Relaxed structures from a DFT study of Ar at the Σ5 (001) twist grain boundary in bcc Mo

They can include metastable forms and reference structures, such as a clean host or a free molecule. Learned potentials proposed many of the starting structures, and made any amorphous part.

A periodic cell (1 Ar and 163 Mo atoms), relaxed in r2SCAN with the first 32 atoms held:
164
Lattice="9.9636 0 0 0 9.9636 0 -1.9842 1.9842 26.1971" pbc="T T T"
Mo 8.542 0.077 0
Mo 5.398 1.915 0
Mo 3.56 5.059 0
Mo 0.416 6.897 0
Mo 2.547 2.244 0.391
Mo 6.412 4.729 0.389
Mo 7.529 7.226 0.391
Mo 1.431 9.711 0.389
Mo 3.637 0.346 1.726
Mo 0.344 1.646 1.73
Mo 8.619 5.328 1.726
Mo 5.326 6.629 1.73
Mo 7.367 2.426 1.924
Mo 4.48 3.487 1.946
Mo 1.596 4.55 1.923
Mo 2.384 7.408 1.924
Mo 9.462 8.469 1.946
Mo 6.578 9.532 1.923
Mo 4.986 2.981 24.251
Mo 1.066 5.079 24.274
Mo 3.925 5.868 24.273
Mo 0.004 7.963 24.251
Mo 6.049 10.062 24.274
Mo -1.057 10.85 24.273
Mo 1.845 2.138 24.471
Mo -1.837 3.827 24.467
Mo 6.827 7.12 24.471
Mo 3.145 8.81 24.467
Mo 6.228 4.914 25.808
Mo -1.239 6.03 25.807
Mo 1.246 9.896 25.808
Mo 3.743 11.012 25.807
Mo 8.486 0.496 3.413
Mo 5.453 1.499 3.407
Mo 2.48 2.456 3.398
Mo 9.46 3.488 3.404
Mo 6.474 4.523 3.393
Mo 3.502 5.478 3.414
Mo 0.471 6.48 3.41
Mo 7.461 7.434 3.393
Mo 4.478 8.469 3.402
Mo 1.495 9.507 3.39
Mo 3.48 0.491 4.939
Mo 0.488 1.508 4.935
Mo 8.465 5.472 4.938
Mo 5.47 6.488 4.941
Mo 7.462 2.495 4.978
Mo 4.477 3.489 4.994
Mo 1.492 4.486 4.988
Mo 2.478 7.473 4.978
Mo 9.46 8.47 4.994
Mo 6.475 9.468 4.977
Mo 8.463 0.501 6.547
Mo 5.468 1.503 6.539
Mo 2.481 2.496 6.547
Mo 9.462 3.491 6.536
Mo 6.468 4.489 6.534
Mo 3.48 5.478 6.55
Mo 0.488 6.478 6.543
Mo 7.466 7.473 6.53
Mo 4.476 8.47 6.526
Mo 1.482 9.473 6.527
Mo 0.49 1.505 8.084
Mo 7.467 2.489 8.096
Mo 4.475 3.485 8.147
Mo 1.487 4.503 8.145
Mo 8.451 5.483 8.089
Mo 5.466 6.483 8.089
Mo 2.484 7.48 8.094
Mo -0.51 8.462 8.143
Mo 6.465 9.472 8.1
Mo 3.471 10.47 8.079
Mo 4.487 8.502 9.632
Mo 5.473 1.508 9.671
Mo 2.487 2.536 9.708
Mo -0.496 3.487 9.665
Mo 6.445 4.503 9.677
Mo 3.478 5.461 9.701
Mo 0.494 6.485 9.67
Mo 7.455 7.499 9.665
Mo 1.454 9.49 9.66
Mo 8.431 10.415 9.698
Mo 0.455 1.496 11.142
Mo 5.455 6.473 11.142
Mo 2.511 7.556 11.124
Mo 3.347 10.466 11.141
Mo 7.558 2.569 11.163
Mo 8.372 5.404 11.161
Mo 6.386 9.595 11.212
Mo 4.631 3.352 11.36
Mo 1.305 4.659 11.366
Mo -0.362 8.315 11.383
Mo 2.386 2.782 12.698
Mo 3.534 5.209 12.702
Mo 7.522 7.625 12.688
Mo 8.473 10.194 12.73
Mo -0.453 3.034 13.099
Mo 6.481 4.803 13.068
Ar 4.682 8.12 13.1
Mo 1.325 9.966 13.136
Mo 4.144 1.043 13.504
Mo 6.714 1.992 13.463
Mo -0.705 5.876 13.493
Mo 1.737 7.017 13.492
Mo 4.841 3.117 14.819
Mo 1.167 4.798 14.832
Mo -0.12 8.109 14.837
Mo 1.925 1.897 15.034
Mo 2.995 8.943 15.048
Mo 6.111 9.874 14.982
Mo -0.912 11.041 15.032
Mo 7.98 3.939 15.057
Mo 4.074 6.003 15.069
Mo 6.995 6.831 15.063
Mo 6.935 1.952 16.498
Mo 0.007 2.989 16.53
Mo 3.004 3.981 16.519
Mo 6.008 4.939 16.534
Mo -0.945 5.972 16.492
Mo 1.981 6.964 16.495
Mo 7.991 8.959 16.522
Mo 1.024 9.93 16.517
Mo 4.017 10.939 16.53
Mo 5.02 7.973 16.564
Mo 0.003 7.96 18.049
Mo 2.002 1.972 18.107
Mo 4.98 2.977 18.053
Mo 7.986 3.976 18.115
Mo 1.022 4.973 18.053
Mo 4 5.97 18.102
Mo 6.989 6.957 18.12
Mo 3.001 8.952 18.108
Mo 5.991 9.95 18.097
Mo -0.991 10.952 18.099
Mo 6.983 1.984 19.648
Mo 1.996 6.965 19.646
Mo 0.009 2.982 19.66
Mo 2.996 3.973 19.652
Mo 5.99 4.966 19.669
Mo -0.985 5.965 19.651
Mo 4.989 7.96 19.671
Mo 7.986 8.952 19.657
Mo 1.008 9.953 19.662
Mo 3.992 10.951 19.666
Mo 4.99 2.98 21.202
Mo 1.004 4.976 21.208
Mo 3.991 5.962 21.218
Mo 0.009 7.961 21.202
Mo 5.987 9.96 21.219
Mo -0.987 10.945 21.218
Mo 1.99 1.986 21.259
Mo 7.99 3.972 21.262
Mo 6.973 6.964 21.258
Mo 3.007 8.954 21.257
Mo 6.978 2.006 22.784
Mo 0.007 2.98 22.794
Mo 2.999 3.955 22.787
Mo 6.024 4.979 22.806
Mo -1.027 5.964 22.798
Mo 1.996 6.985 22.783
Mo 4.988 7.961 22.795
Mo 7.98 8.937 22.79
Mo 1.041 9.957 22.803
Mo 3.952 10.944 22.803

A periodic cell (1 Ar and 163 Mo atoms), relaxed in r2SCAN with the first 32 atoms held:
164
Lattice="9.9636 0 0 0 9.9636 0 -1.9842 1.9842 26.1971" pbc="T T T"
Mo 8.542 0.077 0
Mo 5.398 1.915 0
Mo 3.56 5.059 0
Mo 0.416 6.897 0
Mo 2.547 2.244 0.391
Mo 6.412 4.729 0.389
Mo 7.529 7.226 0.391
Mo 1.431 9.711 0.389
Mo 3.637 0.346 1.726
Mo 0.344 1.646 1.73
Mo 8.619 5.328 1.726
Mo 5.326 6.629 1.73
Mo 7.367 2.426 1.924
Mo 4.48 3.487 1.946
Mo 1.596 4.55 1.923
Mo 2.384 7.408 1.924
Mo 9.462 8.469 1.946
Mo 6.578 9.532 1.923
Mo 4.986 2.981 24.251
Mo 1.066 5.079 24.274
Mo 3.925 5.868 24.273
Mo 0.004 7.963 24.251
Mo 6.049 10.062 24.274
Mo -1.057 10.85 24.273
Mo 1.845 2.138 24.471
Mo -1.837 3.827 24.467
Mo 6.827 7.12 24.471
Mo 3.145 8.81 24.467
Mo 6.228 4.914 25.808
Mo -1.239 6.03 25.807
Mo 1.246 9.896 25.808
Mo 3.743 11.012 25.807
Mo 8.487 0.495 3.416
Mo 5.456 1.497 3.408
Mo 2.482 2.453 3.398
Mo 9.464 3.486 3.408
Mo 6.48 4.522 3.39
Mo 3.506 5.475 3.412
Mo 0.474 6.479 3.408
Mo 7.465 7.435 3.393
Mo 4.482 8.467 3.403
Mo 1.496 9.502 3.394
Mo 3.486 0.489 4.941
Mo 5.476 6.486 4.937
Mo 0.492 1.502 4.96
Mo 7.467 2.489 4.981
Mo 4.48 3.487 5.004
Mo 1.496 4.482 4.992
Mo 8.467 5.468 4.953
Mo 2.487 7.473 4.992
Mo 9.466 8.467 4.998
Mo 6.481 9.462 4.998
Mo 5.475 1.493 6.541
Mo 2.484 2.483 6.544
Mo -0.492 3.483 6.535
Mo 6.478 4.484 6.528
Mo 3.485 5.465 6.55
Mo 0.493 6.475 6.544
Mo 7.474 7.481 6.541
Mo 4.479 8.468 6.533
Mo 1.486 9.471 6.53
Mo 8.476 0.498 6.552
Mo 0.495 1.493 8.146
Mo 7.478 2.496 8.101
Mo 8.467 5.465 8.105
Mo 5.477 6.475 8.082
Mo 2.489 7.486 8.113
Mo 3.477 10.454 8.094
Mo 4.467 3.473 8.156
Mo 1.491 4.488 8.156
Mo -0.496 8.459 8.159
Mo 6.492 9.475 8.153
Mo 5.479 1.492 9.637
Mo 6.445 4.503 9.648
Mo 0.497 6.474 9.648
Mo 2.515 2.524 9.699
Mo -0.493 3.501 9.669
Mo 3.48 5.444 9.703
Mo 7.479 7.501 9.7
Mo 4.514 8.445 9.654
Mo 1.487 9.448 9.663
Mo 8.441 10.422 9.704
Mo 7.494 2.584 11.132
Mo 3.464 10.362 11.132
Mo 8.356 5.43 11.17
Mo 5.48 6.474 11.153
Mo 2.602 7.514 11.168
Mo 4.673 3.305 11.382
Mo 1.343 4.711 11.363
Mo -0.346 8.231 11.364
Mo 6.288 9.641 11.383
Ar 0.497 1.488 11.76
Mo 2.504 2.738 12.676
Mo 3.593 5.199 12.71
Mo 7.368 7.748 12.708
Mo 8.457 10.207 12.681
Mo -0.591 3.363 13.014
Mo 1.585 9.582 13.021
Mo 6.436 4.908 13.112
Mo 4.522 8.043 13.104
Mo 6.732 2.04 13.5
Mo -0.769 5.982 13.512
Mo 1.769 6.965 13.51
Mo 4.231 10.908 13.501
Mo 4.829 3.149 14.822
Mo 1.125 4.798 14.815
Mo -0.123 8.143 14.821
Mo 6.133 9.794 14.817
Mo 1.925 1.888 15.006
Mo 4.054 6.067 15.035
Mo 6.91 6.878 15.035
Mo -0.925 11.054 15.008
Mo 7.955 3.987 15.066
Mo 3.01 8.959 15.068
Mo 6.941 1.972 16.501
Mo 0 2.999 16.506
Mo 2.986 3.978 16.513
Mo 5.976 4.961 16.532
Mo -0.955 5.988 16.499
Mo 1.956 6.954 16.494
Mo 4.989 7.984 16.528
Mo 7.98 8.966 16.514
Mo 1 9.947 16.512
Mo 4.024 10.972 16.505
Mo 4.972 2.985 18.043
Mo 1.006 4.973 18.047
Mo -0.005 7.971 18.044
Mo 5.992 9.96 18.047
Mo 1.995 1.982 18.088
Mo 7.974 3.977 18.106
Mo 3.989 5.974 18.092
Mo 6.976 6.967 18.1
Mo 2.993 8.963 18.106
Mo -0.992 10.958 18.081
Mo 6.973 1.989 19.641
Mo 0.002 2.985 19.65
Mo 2.992 3.976 19.647
Mo -0.992 5.973 19.649
Mo 1.992 6.97 19.641
Mo 7.976 8.96 19.647
Mo 5.985 4.973 19.662
Mo 4.984 7.969 19.657
Mo 1.005 9.956 19.655
Mo 3.99 10.955 19.65
Mo 1.986 1.989 21.249
Mo 4.986 2.985 21.197
Mo 0.999 4.981 21.202
Mo 3.986 5.969 21.212
Mo 0.004 7.966 21.195
Mo 5.981 9.964 21.204
Mo -0.993 10.95 21.209
Mo 7.986 3.976 21.256
Mo 6.97 6.971 21.253
Mo 3.003 8.959 21.256
Mo 6.976 2.007 22.779
Mo 0.004 2.983 22.788
Mo 2.996 3.957 22.785
Mo 6.02 4.98 22.803
Mo -1.03 5.967 22.798
Mo 1.993 6.988 22.78
Mo 4.986 7.965 22.791
Mo 7.978 8.94 22.784
Mo 1.037 9.963 22.8
Mo 3.951 10.949 22.798

A periodic cell (1 Ar and 164 Mo atoms), relaxed in r2SCAN with the first 32 atoms held:
165
Lattice="9.9636 0 0 0 9.9636 0 -1.9842 1.9842 26.1971" pbc="T T T"
Mo 8.542 0.077 0
Mo 5.398 1.915 0
Mo 3.56 5.059 0
Mo 0.416 6.897 0
Mo 2.547 2.244 0.391
Mo 6.412 4.729 0.389
Mo 7.529 7.226 0.391
Mo 1.431 9.711 0.389
Mo 3.637 0.346 1.726
Mo 0.344 1.646 1.73
Mo 8.619 5.328 1.726
Mo 5.326 6.629 1.73
Mo 7.367 2.426 1.924
Mo 4.48 3.487 1.946
Mo 1.596 4.55 1.923
Mo 2.384 7.408 1.924
Mo 9.462 8.469 1.946
Mo 6.578 9.532 1.923
Mo 4.986 2.981 24.251
Mo 1.066 5.079 24.274
Mo 3.925 5.868 24.273
Mo 0.004 7.963 24.251
Mo 6.049 10.062 24.274
Mo -1.057 10.85 24.273
Mo 1.845 2.138 24.471
Mo -1.837 3.827 24.467
Mo 6.827 7.12 24.471
Mo 3.145 8.81 24.467
Mo 6.228 4.914 25.808
Mo -1.239 6.03 25.807
Mo 1.246 9.896 25.808
Mo 3.743 11.012 25.807
Mo 8.488 0.494 3.408
Mo 5.457 1.497 3.401
Mo 2.483 2.453 3.386
Mo 9.464 3.485 3.395
Mo 6.48 4.522 3.385
Mo 3.508 5.476 3.404
Mo 0.472 6.477 3.401
Mo 7.466 7.433 3.39
Mo 4.484 8.468 3.393
Mo 1.497 9.505 3.382
Mo 3.488 0.488 4.916
Mo 0.491 1.506 4.924
Mo 8.468 5.469 4.926
Mo 5.478 6.485 4.925
Mo 7.469 2.49 4.966
Mo 4.485 3.484 4.976
Mo 1.497 4.484 4.966
Mo 2.485 7.471 4.955
Mo 9.463 8.467 4.982
Mo 6.482 9.464 4.973
Mo 5.476 1.499 6.524
Mo 2.487 2.491 6.518
Mo 9.462 3.483 6.518
Mo 6.479 4.488 6.514
Mo 3.491 5.474 6.526
Mo 0.494 6.472 6.524
Mo 7.477 7.473 6.529
Mo 4.488 8.467 6.511
Mo 1.489 9.469 6.505
Mo 8.465 10.455 6.536
Mo 2.492 7.471 8.042
Mo 3.483 10.462 8.035
Mo 0.497 1.493 8.065
Mo 7.486 2.487 8.079
Mo 4.495 3.476 8.106
Mo 1.484 4.491 8.103
Mo 8.455 5.481 8.071
Mo 5.477 6.476 8.066
Mo -0.501 8.46 8.115
Mo 6.48 9.47 8.113
Mo 5.48 1.512 9.636
Mo 2.486 2.55 9.65
Mo -0.49 3.476 9.646
Mo 6.469 4.491 9.641
Mo 0.498 6.456 9.636
Mo 4.513 8.467 9.612
Mo 1.465 9.465 9.604
Mo 3.491 5.417 9.653
Mo 7.496 7.512 9.684
Mo 8.445 10.418 9.689
Mo 2.526 7.328 10.975
Mo 3.452 10.6 10.974
Mo 0.491 1.499 11.135
Mo 7.551 2.567 11.139
Mo 8.388 5.399 11.14
Mo 5.487 6.468 11.136
Mo -0.286 8.346 11.32
Mo 6.263 9.584 11.327
Mo 4.658 3.375 11.37
Mo 1.321 4.591 11.371
Mo 7.532 7.695 12.632
Mo 8.412 10.236 12.632
Mo 2.425 2.727 12.708
Mo 3.554 5.235 12.711
Ar 2.981 8.968 12.682
Mo -0.516 3.088 13.033
Mo 6.494 4.879 13.036
Mo 4.332 1.06 13.527
Mo 6.704 2.085 13.513
Mo -0.722 5.88 13.512
Mo 1.651 6.902 13.527
Mo 5.13 7.726 13.465
Mo 0.847 10.206 13.472
Mo 4.801 3.21 14.814
Mo 1.183 4.75 14.804
Mo -0.162 8.133 14.885
Mo 6.145 9.792 14.88
Mo 1.951 1.939 15.081
Mo 7.975 3.983 15.08
Mo 4.037 6.024 15.079
Mo 6.984 6.869 15.088
Mo 2.994 8.962 15.126
Mo -1.003 11.058 15.089
Mo 6.917 1.983 16.521
Mo -0.933 5.981 16.523
Mo 1.955 6.975 16.516
Mo 4.029 10.951 16.521
Mo -0.015 2.997 16.563
Mo 2.992 3.981 16.578
Mo 6 4.967 16.568
Mo 4.989 7.972 16.589
Mo 7.973 8.962 16.584
Mo 0.995 9.955 16.593
Mo 1.998 1.978 18.139
Mo 4.977 2.985 18.07
Mo 7.974 3.979 18.138
Mo 1.006 4.979 18.073
Mo 3.989 5.981 18.131
Mo 6.981 6.955 18.141
Mo -0.004 7.973 18.089
Mo 2.992 8.961 18.134
Mo 5.987 9.954 18.092
Mo -0.994 10.967 18.135
Mo 6.974 1.991 19.669
Mo 0.004 2.989 19.68
Mo 2.992 3.977 19.681
Mo 5.984 4.971 19.686
Mo -0.992 5.972 19.678
Mo 1.991 6.971 19.661
Mo 4.983 7.967 19.693
Mo 7.974 8.958 19.684
Mo 1.005 9.957 19.697
Mo 3.991 10.955 19.671
Mo 4.984 2.985 21.215
Mo 1.002 4.98 21.223
Mo 3.987 5.969 21.233
Mo 0.003 7.964 21.22
Mo 5.981 9.964 21.228
Mo -0.994 10.952 21.234
Mo 1.988 1.988 21.273
Mo 7.986 3.977 21.275
Mo 6.97 6.969 21.275
Mo 3.003 8.958 21.275
Mo 6.977 2.008 22.795
Mo 0.005 2.984 22.804
Mo 2.996 3.957 22.801
Mo 6.021 4.98 22.813
Mo -1.03 5.965 22.813
Mo 1.995 6.989 22.792
Mo 4.986 7.966 22.808
Mo 7.977 8.938 22.803
Mo 1.04 9.962 22.817
Mo 3.952 10.949 22.809

A periodic cell (1 Ar and 163 Mo atoms), relaxed in r2SCAN with the first 32 atoms held:
164
Lattice="9.9636 0 0 0 9.9636 0 -1.9842 1.9842 26.1971" pbc="T T T"
Mo 8.542 0.077 0
Mo 5.398 1.915 0
Mo 3.56 5.059 0
Mo 0.416 6.897 0
Mo 2.547 2.244 0.391
Mo 6.412 4.729 0.389
Mo 7.529 7.226 0.391
Mo 1.431 9.711 0.389
Mo 3.637 0.346 1.726
Mo 0.344 1.646 1.73
Mo 8.619 5.328 1.726
Mo 5.326 6.629 1.73
Mo 7.367 2.426 1.924
Mo 4.48 3.487 1.946
Mo 1.596 4.55 1.923
Mo 2.384 7.408 1.924
Mo 9.462 8.469 1.946
Mo 6.578 9.532 1.923
Mo 4.986 2.981 24.251
Mo 1.066 5.079 24.274
Mo 3.925 5.868 24.273
Mo 0.004 7.963 24.251
Mo 6.049 10.062 24.274
Mo -1.057 10.85 24.273
Mo 1.845 2.138 24.471
Mo -1.837 3.827 24.467
Mo 6.827 7.12 24.471
Mo 3.145 8.81 24.467
Mo 6.228 4.914 25.808
Mo -1.239 6.03 25.807
Mo 1.246 9.896 25.808
Mo 3.743 11.012 25.807
Mo 8.489 0.497 3.41
Mo 5.456 1.498 3.409
Mo 2.483 2.455 3.392
Mo 9.463 3.488 3.403
Mo 6.48 4.525 3.388
Mo 3.507 5.479 3.411
Mo 0.475 6.481 3.405
Mo 7.467 7.437 3.399
Mo 4.482 8.469 3.401
Mo 1.499 9.505 3.393
Mo 3.488 0.492 4.935
Mo 0.495 1.508 4.937
Mo 8.47 5.471 4.936
Mo 5.478 6.49 4.941
Mo 7.468 2.492 4.974
Mo 4.486 3.49 4.989
Mo 1.499 4.486 4.979
Mo 2.487 7.476 4.978
Mo 9.466 8.471 4.992
Mo 6.48 9.469 4.984
Mo 8.473 0.495 6.54
Mo 5.484 1.5 6.547
Mo 2.496 2.493 6.528
Mo -0.494 3.488 6.534
Mo 6.476 4.495 6.523
Mo 3.492 5.482 6.543
Mo 0.491 6.483 6.533
Mo 7.469 7.482 6.549
Mo 4.487 8.475 6.528
Mo 1.492 9.473 6.533
Mo 0.496 1.502 8.083
Mo 7.471 2.498 8.093
Mo 4.487 3.487 8.124
Mo 1.504 4.494 8.113
Mo 8.462 5.488 8.085
Mo 5.476 6.479 8.1
Mo 2.499 7.479 8.092
Mo -0.492 8.467 8.135
Mo 6.481 9.466 8.134
Mo 3.485 10.466 8.087
Mo 5.49 1.5 9.674
Mo 2.498 2.528 9.66
Mo -0.462 3.49 9.665
Mo 6.469 4.496 9.66
Mo 3.489 5.461 9.672
Mo 0.498 6.489 9.652
Mo 7.457 7.496 9.703
Mo 4.513 8.466 9.669
Mo 1.482 9.473 9.666
Mo 8.467 10.422 9.673
Mo 0.496 1.489 11.15
Mo 3.41 10.434 11.144
Mo 7.593 2.54 11.155
Mo 8.401 5.409 11.157
Mo 5.482 6.494 11.203
Mo 2.579 7.546 11.166
Mo 4.699 3.329 11.256
Mo 1.314 4.67 11.26
Mo -0.363 8.314 11.351
Mo 6.359 9.608 11.372
Mo 2.341 2.611 12.616
Mo 7.414 7.693 12.714
Mo 8.569 10.215 12.713
Mo 4.435 8.284 12.903
Mo 6.639 4.732 12.955
Ar 3.531 4.823 12.997
Mo -0.436 3.102 13.141
Mo 1.461 9.861 13.087
Mo 6.755 2.008 13.482
Mo -0.712 5.91 13.477
Mo 1.738 7.114 13.509
Mo 4.249 10.937 13.505
Mo -0.153 8.108 14.814
Mo 6.128 9.786 14.816
Mo 1.94 1.923 15.016
Mo 4.949 3.032 15.011
Mo 1.06 4.878 14.97
Mo 6.893 6.83 14.982
Mo -0.915 11.049 15.034
Mo 7.985 3.973 15.068
Mo 3.969 6.041 15.085
Mo 2.985 8.979 15.059
Mo 6.938 1.969 16.51
Mo -0.001 2.994 16.543
Mo 2.983 3.961 16.527
Mo 5.967 4.955 16.525
Mo -0.961 5.976 16.512
Mo 1.972 6.956 16.527
Mo 4.967 7.959 16.49
Mo 7.958 8.946 16.514
Mo 1.004 9.942 16.522
Mo 4.028 10.949 16.519
Mo -0.013 7.967 18.045
Mo 1.995 1.977 18.107
Mo 4.975 2.982 18.103
Mo 7.969 3.977 18.119
Mo 1.004 4.974 18.098
Mo 3.985 5.972 18.102
Mo 6.968 6.957 18.089
Mo 2.992 8.956 18.113
Mo 5.995 9.948 18.056
Mo -0.991 10.952 18.096
Mo 6.973 1.979 19.648
Mo 4.987 7.963 19.649
Mo -0.003 2.98 19.668
Mo 2.99 3.972 19.661
Mo 5.986 4.97 19.669
Mo -0.995 5.974 19.661
Mo 1.993 6.972 19.655
Mo 7.973 8.953 19.652
Mo 0.997 9.952 19.662
Mo 3.985 10.946 19.661
Mo 4.986 2.98 21.214
Mo 0.997 4.98 21.221
Mo 3.988 5.964 21.219
Mo 0 7.964 21.202
Mo 5.98 9.958 21.21
Mo -0.995 10.946 21.218
Mo 1.985 1.984 21.261
Mo 7.984 3.974 21.263
Mo 6.967 6.97 21.254
Mo 3.003 8.954 21.263
Mo 6.975 2.004 22.782
Mo 0.002 2.98 22.797
Mo 2.995 3.955 22.791
Mo 6.02 4.98 22.806
Mo -1.03 5.965 22.8
Mo 1.994 6.988 22.785
Mo 4.986 7.963 22.789
Mo 7.977 8.936 22.787
Mo 1.037 9.96 22.801
Mo 3.95 10.945 22.804

A slab (1 Ar and 163 Mo atoms), relaxed in r2SCAN with the first 32 atoms held:
164
Lattice="9.9636 0 0 0 9.9636 0 0 0 38.3" pbc="T T F"
Mo 6.091 0.108 15.738
Mo 8.925 0.887 15.743
Mo 5.013 2.987 15.703
Mo 1.109 5.09 15.738
Mo 3.943 5.869 15.743
Mo 0.031 7.969 15.703
Mo 1.841 2.189 15.95
Mo 8.189 3.787 15.952
Mo 6.823 7.171 15.95
Mo 3.207 8.769 15.952
Mo 3.747 1.057 17.239
Mo 6.282 4.921 17.241
Mo 8.729 6.039 17.239
Mo 1.3 9.903 17.241
Mo 6.525 2.136 17.725
Mo 3.495 3.86 17.706
Mo 1.543 7.118 17.725
Mo 8.477 8.842 17.706
Mo 9.441 1.721 18.032
Mo 0.591 4.265 18.031
Mo 4.458 6.703 18.032
Mo 5.572 9.247 18.031
Mo 1.653 2.368 19.405
Mo 8.374 3.621 19.4
Mo 6.635 7.35 19.405
Mo 3.392 8.603 19.4
Mo 7.506 0.505 19.589
Mo 4.61 1.551 19.585
Mo 5.417 4.436 19.588
Mo 2.524 5.487 19.589
Mo 9.592 6.533 19.585
Mo 0.435 9.418 19.588
Mo 8.78 1.109 6.5
Mo 2.246 1.885 6.504
Mo 4.793 3.1 6.502
Mo 8.227 3.881 6.504
Mo 0.806 5.091 6.501
Mo 4.243 5.868 6.501
Mo 6.786 7.078 6.504
Mo 0.256 7.859 6.502
Mo 2.804 9.074 6.504
Mo 6.233 9.85 6.5
Mo 1.017 0.008 7.944
Mo 4.032 0.987 7.944
Mo 6.993 1.999 7.941
Mo 0.048 2.98 7.94
Mo 3.008 3.991 7.943
Mo 6.025 4.974 7.946
Mo 8.988 5.984 7.946
Mo 2.041 6.968 7.943
Mo 5.001 7.979 7.94
Mo 8.019 8.959 7.941
Mo 6.013 0.001 9.538
Mo 8.999 0.994 9.538
Mo 5.012 2.988 9.534
Mo 8.007 3.983 9.549
Mo 1.026 4.986 9.538
Mo 4.023 5.973 9.538
Mo 7.006 6.976 9.549
Mo 0.037 7.971 9.534
Mo 3.021 8.967 9.55
Mo 2.028 1.992 9.55
Mo 4.015 0.996 11.11
Mo 7.005 1.994 11.098
Mo 0.034 2.988 11.098
Mo 3.024 3.982 11.099
Mo 6.017 4.98 11.109
Mo 8.995 5.979 11.109
Mo 2.025 6.977 11.099
Mo 5.015 7.971 11.098
Mo 8.008 8.964 11.098
Mo 1.034 9.962 11.11
Mo 6.013 0.007 12.674
Mo 9 0.988 12.675
Mo 2.017 1.996 12.721
Mo 5.014 2.99 12.665
Mo 8.016 3.981 12.721
Mo 1.026 4.992 12.673
Mo 4.023 5.967 12.674
Mo 6.996 6.978 12.721
Mo 0.035 7.969 12.665
Mo 3.032 8.963 12.721
Mo 7.006 2.013 14.229
Mo 0.034 2.988 14.222
Mo 3.026 3.965 14.229
Mo 2.024 6.994 14.23
Mo 5.016 7.972 14.222
Mo 8.007 8.947 14.229
Mo 1.073 0.007 14.261
Mo 3.976 0.988 14.26
Mo 6.051 4.991 14.26
Mo 8.961 5.968 14.259
Mo 7.505 5.486 21.05
Mo 2.522 0.504 21.052
Mo 9.501 1.537 21.055
Mo 6.527 2.493 21.064
Mo 3.5 3.496 21.064
Mo 0.529 4.454 21.054
Mo 4.519 6.517 21.054
Mo 1.544 7.476 21.064
Mo 8.481 8.479 21.063
Mo 5.508 9.436 21.053
Mo 1.528 2.487 22.625
Mo 8.5 3.501 22.623
Mo 6.51 7.469 22.619
Mo 3.518 8.484 22.625
Mo 7.504 0.503 22.66
Mo 4.517 1.503 22.658
Mo 5.509 4.491 22.66
Mo 2.52 5.486 22.658
Mo 9.498 6.483 22.661
Mo 0.528 9.471 22.658
Mo 2.521 0.503 24.195
Mo 9.496 1.505 24.195
Mo 6.511 2.498 24.193
Mo 3.516 3.491 24.2
Mo 0.53 4.489 24.193
Mo 7.504 5.486 24.196
Mo 4.516 6.487 24.195
Mo 1.529 7.479 24.193
Mo 8.498 8.474 24.201
Mo 5.511 9.47 24.194
Mo 7.505 0.506 25.806
Mo 4.524 1.505 25.799
Mo 1.527 2.496 25.8
Mo 8.496 3.489 25.794
Mo 5.508 4.49 25.803
Mo 2.517 5.49 25.803
Mo 9.501 6.481 25.805
Mo 6.508 7.479 25.771
Mo 3.516 8.477 25.797
Mo 0.532 9.468 25.799
Mo 2.516 0.505 27.341
Mo 9.496 1.507 27.34
Mo 6.51 2.499 27.319
Mo 3.518 3.489 27.337
Mo 0.535 4.491 27.337
Mo 7.515 5.482 27.344
Mo 4.509 6.47 27.341
Mo 1.528 7.476 27.318
Mo 8.504 8.485 27.343
Mo 5.498 9.479 27.339
Mo 6.506 7.48 28.887
Mo 7.498 0.532 28.979
Mo 4.519 1.524 28.973
Mo 1.522 2.499 28.99
Mo 8.506 3.48 28.981
Mo 5.52 4.467 28.978
Mo 2.503 5.479 28.984
Mo 9.523 6.488 28.984
Mo 3.49 8.47 28.977
Mo 0.546 9.466 28.971
Mo 6.527 2.511 30.332
Mo 1.534 7.48 30.332
Mo 2.658 0.616 30.364
Mo 9.585 1.331 30.366
Mo 3.443 3.584 30.352
Mo 0.401 4.432 30.366
Mo 7.487 5.62 30.416
Mo 4.635 6.493 30.413
Mo 8.361 8.484 30.421
Mo 5.497 9.344 30.416
Mo 6.492 7.483 31.804
Ar 0.496 4.527 33.567
